Simulation summary

WTaSe3Te in P3m1 | DFT (LDA) (remark: doubtful) | DOS near E<sub>F</sub> (about ±0.4 eV) 0.465 states/eV per atom